trigonal ordered Cd$_{0.125}$Hg$_{0.375}$Zn$_{0.5}$Se [No. 156]; Stillinger-Weber (force field); lowest ω$_{opt}$(Γ) (< 0 if imaginary): 19.40 cm-1